Calculated properties

With rev-vdW-DF2, we obtain for an ordered monolayer of the thiol C7H8S (R-SH → RS* + H*, R = benzyl, H* on a surface anion) on clean GaN(10-10) (packing density 4.06 molecules/nm², 2 per supercell) (remark: this kind of calculation missed its lab check) a film thickness from the topmost atom of the uncoated substrate to the topmost atom of the monolayer, ignoring hydrogen of 6.5 Å.

With rev-vdW-DF2, we obtain for an ordered monolayer of the phosphonic acid C18H39O3P (R-PO(OH)2 → RPO3H* + ½ H2, R = octadecyl) on bare CoSi2(111), ending in a Si-Co-Si trilayer (packing density 4.1 molecules/nm², 2 per supercell) (remark: this kind of calculation missed its lab check; a proton has passed between the heads, so the equation gives their average form; includes a rearrangement of the surface) a film thickness from the topmost atom of the uncoated substrate to the topmost atom of the monolayer, ignoring hydrogen of 19.3 Å.

Calculations on an ordered monolayer of the phosphonic acid C11H26NO3P (R-PO(OH)2 → RPO3H* + H*, R = 11-aminoundecyl, H* on a surface anion) on bare (-111)-oriented monoclinic ZrO2 surface (packing density 4.51 molecules/nm², 2 per supercell) with rev-vdW-DF2 (remark: this kind of calculation missed its lab check; a proton has passed between the heads, so the equation gives their average form) yield a film thickness from the topmost atom of the uncoated substrate to the topmost atom of the monolayer, ignoring hydrogen of 14.8 Å.

Calculations on an ordered monolayer of the carboxylic acid C12H24O3 (R-COOH → RCOO* + ½ H2, R = 11-hydroxyundecyl) on clean Al(111) single-crystal surface (packing density 4.84 molecules/nm², 1 per supercell) with rev-vdW-DF2 (remark: this kind of calculation missed its lab check) yield a film thickness from the topmost atom of the uncoated substrate to the topmost atom of the monolayer, ignoring hydrogen of 15.0 Å.

With rev-vdW-DF2, we obtain for an ordered monolayer of the amine C4H11N (R-NH2 → RNH2*, R = butyl) on bare TiN(100) (3.2 molecules per nm², 2 per cell) (remark: this kind of calculation missed its lab check) a film thickness from the topmost atom of the uncoated substrate to the topmost atom of the monolayer, ignoring hydrogen of 4.6 Å.

With rev-vdW-DF2, we obtain for an ordered monolayer of the carboxylic acid C7HF5O2 (R-COOH → RCOO* + H*, R = pentafluorophenyl, H* on a surface anion) on clean AlN(10-10) (packing density 3.24 molecules/nm², 2 per supercell) (remark: this kind of calculation missed its lab check) a film thickness from the topmost atom of the uncoated substrate to the topmost atom of the monolayer, ignoring hydrogen of 7.0 Å.

With rev-vdW-DF2, we obtain for an ordered monolayer of the alcohol C12H26O (R-OH → RO* + ½ H2, R = dodecyl) on clean Pt(111) single-crystal surface (packing density 5 molecules/nm², 1 per supercell) (remark: this kind of calculation missed its lab check) a film thickness from the topmost atom of the uncoated substrate to the topmost atom of the monolayer, ignoring hydrogen of 14.5 Å.

With rev-vdW-DF2, we obtain for an ordered monolayer of the thiol C4H10S (R-SH → RS* + H*, R = butyl, H* on a surface anion) on bare β-Ga2O3(010) (4.37 molecules per nm², 3 per cell) (remark: this kind of calculation missed its lab check) a film thickness from the topmost atom of the uncoated substrate to the topmost atom of the monolayer, ignoring hydrogen of 5.9 Å.

Calculations on an ordered monolayer of the amine C12H27N (R-NH2 → RNH2*, R = dodecyl) on clean Ta(110) single-crystal surface (packing density 3.72 molecules/nm², 2 per supercell) with rev-vdW-DF2 (remark: this kind of calculation missed its lab check) yield a film thickness from the topmost atom of the uncoated substrate to the topmost atom of the monolayer, ignoring hydrogen of 12.3 Å.

Calculations on an ordered monolayer of the phosphonic acid C8H19O3P (R-PO(OH)2 → RPO3H* + H*, R = octyl, H* on a surface anion) on bare tetragonal SrTiO3(001), TiO2-ended (packing density 4.95 molecules/nm², 3 per supercell) with rev-vdW-DF2 (remark: this kind of calculation missed its lab check; a proton has passed between the heads, so the equation gives their average form) yield a film thickness from the topmost atom of the uncoated substrate to the topmost atom of the monolayer, ignoring hydrogen of 12.3 Å.

With rev-vdW-DF2, we obtain for an ordered monolayer of the phosphonic acid C6H2F5O3P (R-PO(OH)2 → RPO3H* + ½ H2, R = pentafluorophenyl) on clean Ir(111) single-crystal surface (packing density 2.62 molecules/nm², 1 per supercell) (remark: this kind of calculation missed its lab check) a film thickness from the topmost atom of the uncoated substrate to the topmost atom of the monolayer, ignoring hydrogen of 8.5 Å.

Calculations on an ordered monolayer of the thiol C6H5F9S (R-SH → RS* + ½ H2, R = 1H,1H,2H,2H-perfluorohexyl) on clean Co(0001) single-crystal surface (packing density 2.72 molecules/nm², 1 per supercell) with rev-vdW-DF2 (remark: this kind of calculation missed its lab check) yield a film thickness from the topmost atom of the uncoated substrate to the topmost atom of the monolayer, ignoring hydrogen of 8.5 Å.

With rev-vdW-DF2, we obtain for an ordered monolayer of the alcohol C4H10O (R-OH → RO* + ½ H2, R = butyl) on clean Ni(111) single-crystal surface (packing density 3.85 molecules/nm², 1 per supercell) (remark: this kind of calculation missed its lab check) a film thickness from the topmost atom of the uncoated substrate to the topmost atom of the monolayer, ignoring hydrogen of 4.6 Å.

With rev-vdW-DF2, we obtain for an ordered monolayer of the carboxylic acid C12H24O3 (R-COOH → RCOO* + ½ H2, R = 11-hydroxyundecyl) on clean Rh(111) single-crystal surface (packing density 4.02 molecules/nm², 1 per supercell) (remark: this kind of calculation missed its lab check) a film thickness from the topmost atom of the uncoated substrate to the topmost atom of the monolayer, ignoring hydrogen of 13.4 Å.